{"formula": "CeOs2Si2", "sg": "I4/mmm", "xc": "r2SCAN meta-GGA", "dNN(Os–Si) [Å]": 2.39, "dNN(Ce–Os) [Å]": 3.22}
{"formula": "Ga16Ni7Ti6", "sg": "Fm-3m", "xc": "r2SCAN meta-GGA", "dNN(Ni–Ga) [Å]": 2.42, "dNN(Ti–Ga) [Å]": 2.59}
{"formula": "C4H12N12Na2O6", "sg": "C2/m", "xc": "r2SCAN+rVV10", "dNN(O–H) [Å]": 0.97, "nearest-neighbour N–N distance [Å]": 1.30, "dNN(C–N) [Å]": 1.34, "dNN(Na–O) [Å]": 2.36}
{"formula": "Ba2MgAgAu", "sg": "P4/nmm", "xc": "r2SCAN meta-GGA", "dNN(Mg–Ag) [Å]": 2.85, "dNN(Ba–Au) [Å]": 3.28}
{"formula": "SbAsTe3", "sg": "Pnma", "xc": "r2SCAN+rVV10", "dNN(As–Te) [Å]": 2.79, "dNN(Sb–Te) [Å]": 2.83}
{"formula": "TiCuS3", "sg": "Pnma", "xc": "r2SCAN meta-GGA", "dNN(Cu–S) [Å]": 2.23, "dNN(Ti–S) [Å]": 2.36}
{"formula": "Rb3PuAs2O8", "sg": "C2/m", "xc": "r2SCAN meta-GGA", "dNN(As–O) [Å]": 1.66, "dNN(Pu–O) [Å]": 2.35, "dNN(Rb–O) [Å]": 2.76}
{"formula": "Ga3Y3Ge2", "sg": "Cmcm", "xc": "r2SCAN meta-GGA", "nearest-neighbour Ga–Ga distance [Å]": 2.35, "dNN(Ga–Ge) [Å]": 2.45, "dNN(Y–Ga) [Å]": 2.90, "dNN(Y–Ge) [Å]": 3.00}
{"formula": "CdPt(PO4)2", "sg": "C2/m", "xc": "r2SCAN meta-GGA", "dNN(P–O) [Å]": 1.50, "dNN(Pt–O) [Å]": 1.98, "dNN(Cd–O) [Å]": 2.20}
{"formula": "Al3ZnPd2", "sg": "P4/mmm", "xc": "r2SCAN meta-GGA", "dNN(Pd–Al) [Å]": 2.62, "dNN(Zn–Al) [Å]": 2.68}
{"formula": "FeLuTeO6", "sg": "P-31c", "xc": "r2SCAN+U", "dNN(Te–O) [Å]": 1.92, "dNN(Fe–O) [Å]": 2.02, "dNN(Lu–O) [Å]": 2.25}
{"formula": "InF", "sg": "Pnma", "xc": "r2SCAN+rVV10", "dNN(In–F) [Å]": 2.23}